DFT results

Crystal & Symmetry & System & Functional & Remark & Result \\
\hline
amorphous La2O3 on amorphous HfO2 & - & O atom (bonded to 4 La at 2.23 to 2.72 Å; 1.5 Å into the amorphous La2O3 from the interface) in a stack & HSE06 ΔSCF & atoms' shifts narrowly missed their lab check; one small model of the interface & O 1s binding energy shift relative to the average inside the amorphous La$_2$O$_3$ 0.10 eV \\
amorphous In$_2$O$_3$ (a-In$_2$O$_3$) & - & O atom (bonded to 5 In; to 4 In without the defect; 3.66 Å from the defect) at interstitial H (charge +1; as a hydroxyl; nearest metals In at 2.5 Å, In at 2.6 Å, In at 2.7 Å, In at 2.7 Å and In at 2.7 Å) & HSE06 on r²SCAN geometries & such values missed their lab check; a learned potential made the glass & ¹⁷O quadrupolar coupling constant C_Q -1.67 MHz \\
amorphous tin zinc oxide with Sn:Zn = 2:1 & - & - & TASK & a learned potential made the glass; not checked against measurements & average effective electron mass 0.273 m_e \\
gaseous MoF2Cl4 & - & name: tetrachlorodifluoromolybdenum & binary-encounter-Bethe (BEB) theory on Hartree-Fock orbitals with an ωB97M-V threshold & not checked against measurements; Hartree-Fock's electronic state may differ from DFT's & peak value of the total electron ionisation cross-section Q$_{ion}$ 16.4 Å²; electron energy at the ionization cross section maximum 83 eV \\
amorphous mixed oxide of indium, gallium and zinc in the atomic proportions 1:4:1 & - & O atom (bonded to 3 Ga at 1.88 to 1.99 Å), defect-free, melt-quenched sample 1 & HSE06 on r²SCAN geometries & such values missed their lab check; a learned potential made the glass & ¹⁷O quadrupolar coupling constant C_Q 4.30 MHz \\
Zr-for-Hf substitution at the (010)-plane 180° ferroelectric domain wall in o-phase (Pca2_1) Hf$_{0.5}$Zr$_{0.5}$O$_2$ & - & with tetragonal displacements inverted across the wall and no slip of the polar layers, giving local Pbca order, alternating cation planes normal to c, charge state 0, defect occupying (0, 0, 0) in reduced coordinates of the nonpolar parent, 53 Å² of wall per defect, wall motion taking oxygen across the cation plane & r²SCAN+rVV10 & not checked against measurements & activation energy of the single wall step that crosses the defect, taken in the easier direction 0.741 eV; harder-direction activation barrier for a domain-wall step across the defect 0.748 eV; largest overall uphill energy for the domain wall to get past the defect, easier of the two directions 0.749 eV; overall DW propagation barrier across the defect site (harder direction) 0.751 eV; energy barrier for moving the defect-free domain wall over the same wall area 0.743 eV \\
a free-standing (001) film of 8 cation layers cut from tetragonal (P42/nmc) ZrO2 & - & indexed on a 3.6 × 3.6 × 5.2 Å cell, bare & r²SCAN on r²SCAN+rVV10 geometries & not checked against measurements & surface energy (mean of both faces) 1.39 J/m2; energy above the bulk monoclinic (P21/c) polymorph 359.2 meV per cation; E$_{rel}$ of the parent crystal (reference: bulk monoclinic P21/c) 79.8 meV per cation; absolute electrostatic potential energy difference between the vacuum regions on either side of the slab 0.00 eV \\
amorphous mixed oxide of indium, gallium and zinc in the atomic proportions 2:3:1 & - & In atom (bonded to 5 O; 3.03 Å from the defect) at interstitial H (charge -1; as a hydroxyl; nearest metals Ga at 2.4 Å, In at 2.6 Å, Ga at 2.6 Å, In at 3.0 Å and Zn at 3.1 Å) & LAK on r²SCAN geometries & such values missed their lab check, which had only other elements; a learned potential made the glass; metals trap two of the electrons, and in HSE06 such forms are almost never as stable as charge +1 & ¹¹⁵In nuclear quadrupole coupling constant (C_Q) 190 MHz \\
fluorinated alpha-Al$_2$O$_3$(0001), 15.3 F/nm² & - & reaction Al* + 3 F* + 2 HCl(g) → Al vacancy + AlFCl2(g) + 2 HF(g) at a top Al atom (originally bonded to 3 O and 3 F), lateral cell area of 1.37 nm² & ωB97M-V//r²SCAN+rVV10 & r2SCAN+rVV10 missed its lab check on which materials etch & ΔE$_{rxn}$ per atom removed (overall reaction) 5.10 eV \\
clean W(110) surface versus an a-Ta$_2$O$_5$ surface with 4.7 OH groups per nm² & - & initial uptake of tetrakis(dimethylamido)hafnium after the inhibitor 3-hexyne (100 Pa; a full layer wherever it stays), precursor partial pressure 10 Pa & transition-state theory on r²SCAN+rVV10 (no better than guessing on published processes) & this method missed its lab check on sticking probabilities; first steps on ideal surfaces, not a film's selectivity; one patch of a glass that a learned potential made; the slab has a lower form; this approach missed its lab check on selectivity; uptake on Ta2O5 may be too high; uptake on W(110) is rough & log10 of the ratio of the uptake rate on W(110) to that on Ta$_2$O$_5$ at 150 °C -22.1; log10 of the ratio of the uptake rate on W(110) to that on Ta$_2$O$_5$ at 250 °C -19.9; log10 of the ratio of the uptake rate on W(110) to that on Ta$_2$O$_5$ at 350 °C -18.4 \\
substitutional OH on the Se site in a freestanding 2H-MoSe$_2$ monolayer & - & - & hybrid DFT (HSE06) & such sites, shapes and spins missed their lab check & overall spin moment when the charge is +1 0.0 Bohr magnetons; overall spin moment when the charge is 0 1 Bohr magnetons \\
amorphous mixed oxide of indium, gallium and zinc in the atomic proportions 1:2:1 & - & O atom (bonded to 1 In, 1 Ga and 1 Zn at 1.86 to 2.15 Å), defect-free, melt-quenched sample 2 & LAK on r²SCAN geometries & such values missed their lab check; a learned potential made the glass & ¹⁷O quadrupolar coupling constant C_Q 4.62 MHz \\
reaction of Si(OH)$_3$-OPO(OH)$_2$ (phosphosilicate glass model cluster) with HF$_2$⁻ in water to break the Si–O bond & - & extra explicit waters: 3, etchant: 1 M, mechanism: associative & r²SCAN-D4/SMD//B3LYP-D4 & this method missed its lab check & ΔG(separated reactants → reactant complex) at 25 °C -44.0 kJ mol⁻¹; ΔG‡(TS1) relative to separated reactants (Si–F formation + 2 H transfers, 25 °C) -10.7 kJ mol⁻¹; Gibbs free energy change for forming the intermediate adduct from the separated reactants at 25 °C -44.6 kJ mol⁻¹; Gibbs energy of the Si–O cleavage transition state (TS2) at 25 °C measured from the reactants at infinite separation -27.0 kJ mol⁻¹; product-complex free energy at 25 °C, referenced to the free reactants -53.4 kJ mol⁻¹ \\
clean (001) surface of C54-type TiSi$_2$ & - & reaction MoO2Br2 → MoO2* + Br* + Br* (in which further bonds part too), lateral cell area: 1.57 nm² & r²SCAN+rVV10 & its electronic state is in doubt; other bonds change too; the slab has a lower form & d$_{TS}$(Mo–Br) of the bond cleaved in the reaction 2.94 angstrom; lower bound on the imaginary frequency of the transition state 76 cm-1; zero-point energy of the transition state less that of the separated reactants 0.01 eV \\
loss of one H atom from adsorbed CH$_3$C(CH$_2$)CHC(CH$_3$)CH$_2$O to the Ru(0001) surface, leaving CH$_3$C(CH)CHC(CH$_3$)CH$_2$O* and H* & - & - & optB88-vdW//rev-vdW-DF2 & the same calculation in rev-vdW-DF2 missed its lab check & activation barrier relative to the adsorbed reactant 0.42 eV \\
amorphous mixed oxide of indium, gallium and zinc in the atomic proportions 5:1:3 & - & Zn atom (with a share of the trapped electrons; neighbours O at 2.00, 2.05 and 2.46 Å; nearest metal Zn at 2.51 Å; 1.84 Å from the defect) at an O vacancy (charge 0; the missing O was bonded to 2 In and 2 Zn; nearest metals Zn at 1.7 Å, Zn at 1.8 Å, In at 2.4 Å, In at 2.7 Å and Zn at 2.7 Å) & LAK ΔSCF on r²SCAN geometries & not checked against measurements; a learned potential made the glass & core-electron binding energy shift ΔCEBE of Zn 2p from the Zn mean in the defect-free film 0.21 eV \\
a rearranged form of fluorinated rutile TiO2(110), with terminal F and bridging F, after adsorbing 0.9 HF per nm² & - & 1.15 nm² cell & rev-vdW-DF2//r²SCAN+rVV10 & sensitive to the slab's thickness & ΔV$_{vac}$ relative to the unmodified surface, referenced to the bulk-like potential in the slab interior -0.06 eV \\
monoanion [TaO(C$_3$H$_2$O$_4$)(OH)$_2$(H$_2$O)]⁻ in water solution & - & octahedral, singlet, ligand bound by 2 carboxyl O; ligand, in any protonation state: malonate & ωB97M-V/SMD//B3LYP-D4 with 12 explicit outer waters & - & combined IAO charge of all outer-sphere H2O molecules -0.20 e \\
diamond-cubic Ge & - & N$_{Ge}$ defect, -1 charge state, 1 × 10²⁰ defects per cm³, excluding phonon scattering by free carriers & PBEsol (partly with r²SCAN force constants) + T-matrix and Boltzmann transport & the same calculation in r2SCAN missed its lab check on dopants that give free carriers; from a small supercell, whose images affect the defect strongly; the host's gap nearly or wholly closes in this functional; the force constants are rough & 200 K lattice thermal conductivity 54.3 W/(m K); 400 K lattice thermal conductivity 28.8 W/(m K); 600 K lattice thermal conductivity 19.1 W/(m K) \\
HfZrO$_4$ & Pc & Pt$_{Hf}$ defect, μ$_{tot}$(q = 0) = 0 μB, μ$_{tot}$(q = -1) = 1 μB & DFT (r2SCAN) & this method missed its lab check & acceptor level (-1/0) above E$_v$ 2.15 eV; acceptor level (-1/0) below E$_c$ 2.32 eV \\
interstitial H near the interface of Al2O3 on Si(001) & - & 0.2 Å into the Si from interface 2, the lower (001) face of Si against Al2O3, bonded to 1 O at charge +1, bonded to 1 Si at charge -1 & HISS & one site in one model; shallow levels aren't counted; its depth differs with its charge & equilibrium trap charge state with E$_F$ at E$_v$ of Si 1 e; equilibrium charge state at E$_F$ = E$_C$ in Si -1 e \\
the aqueous reaction H2O + H16Si10 (SMILES [SiH2]1[SiH]2[SiH2][SiH]3[SiH2][SiH]1[SiH2][SiH]([SiH2]2)[SiH2]3) → H16OSi10 (SMILES O[SiH]1[SiH]2[SiH2][SiH]3[SiH2][SiH]([SiH2]2)[SiH2][SiH]1[SiH2]3) + H2 & - & undissociated molecules at 1 mol/L in pure water, no explicit solvent & LC-ωPBE-D3(BJ)/SMD//B3LYP-D4 & checked against only a few measurements & Gibbs free energy change for the reaction at 25 °C -39.9 kJ mol⁻¹ \\
bare C54-TiSi$_2$(001) surface relative to amorphous SiO$_2$ (OH density 4.1 nm⁻²) & - & initial uptake of bis(cyclopentadienyl)dimethylhafnium with no inhibitor, precursor partial pressure 10 Pa & transition-state theory on optB88-vdW//r²SCAN+rVV10 (no better than guessing on published processes) & r2SCAN+rVV10 missed its lab check on sticking probabilities; first steps on ideal surfaces, not a film's selectivity; one patch of a glass that a learned potential made; the slab has a lower form; this approach missed its lab check on selectivity & log₁₀ of the uptake selectivity ratio, TiSi$_2$(001) over SiO$_2$, at 150 °C 0.0; log₁₀ of the uptake selectivity ratio, TiSi$_2$(001) over SiO$_2$, at 250 °C 0.0; log₁₀ of the uptake selectivity ratio, TiSi$_2$(001) over SiO$_2$, at 350 °C 0.0 \\
α-GaN & - & Co$_{i}$ defect, charge +2, spin 3/2, about C3v symmetry, nucleus: Ga with 4 N at 1.90 to 2.02 Å and 1 Co at 2.58 Å, 2.58 Å from the atom with the most spin, mean of 3 alike & DD-PBE0 on HSE06 geometries & the isotropic part lacks core polarization & ⁶⁹Ga isotropic hyperfine coupling -5.22 MHz; ⁶⁹Ga anisotropic hyperfine parameter b (A∥ = a + 2b) 0.65 MHz \\
gas-phase dissociation WPhCl5⁻ → WCl5 + Ph⁻ & - & - & ωB97M-V//ωB97X-D3(BJ) & not checked against measurements; far from the other functionals & dissociation energy at 0 K 4.37 eV \\
NiAl & Pm-3m & step running parallel to [011] on Al-terminated (100) terraces, unreconstructed, one layer high, from the vicinal (3 -1 1) surface with terraces 6.1 Å wide, second lowest-energy edge termination in PBEsol at midway chemical potentials, whose least coordinated atom is Al with 6 neighbours, stoichiometric & RPBE on rescaled PBEsol geometries & rough, as it depends on the slab's thickness; such dipoles came out smaller than the few measured ones & step dipole per period along the edge (positive values lower the work function) 0.009 D \\
Al$_3$Lu & Pm-3m & Al$_{i}$ defect & RPBE & the same calculation in r2SCAN missed its lab check on diffusion in compounds & migration barrier 0.11 eV; Q (formation plus migration), stoichiometric crystal at 300 °C 1.74 eV \\
the gas-phase dissociation SeO2(OH)2 → SeO2(OH) + OH & - & - & CCSD(T)//ωB97X-D3(BJ) & not checked against measurements & BDE(0 K) 2.94 eV \\
gas-phase dissociation Si(iBu)Cl2⁺ → SiCl2⁺ + iBu & - & - & ωB97M-V//ωB97X-D3(BJ) & not checked against measurements & dissociation energy at 0 K 4.64 eV \\
gas-phase dissociation AlH3(OMe2) → AlH3 + Me2O & - & - & r²SCAN-D4//ωB97X-D3(BJ) & not checked against measurements & BDE(0 K) 1.00 eV \\
gas-phase dissociation Pt(PMe3)⁻ → Pt⁻ + PMe3 & - & - & ωB97M-V//ωB97X-D3(BJ) & not checked against measurements; includes a large, rough spin-orbit shift; more diffuse functions might bind the anion more & dissociation energy at 0 K 1.27 eV \\
Ga(NMe2)3 adsorbed on α-cristobalite SiO2(101) with 4.9 single silanols per nm² & - & associative (non-dissociative) adsorption at 0.61 nm⁻² & RPBE-D3//r²SCAN+rVV10 & the same calculation in r2SCAN+rVV10 missed its lab check; counts from the monomer, though the vapour can be largely dimers; at best metastable, as a reacted form is lower in r2SCAN+rVV10 & adsorption energy (negative if bound) -1.17 eV \\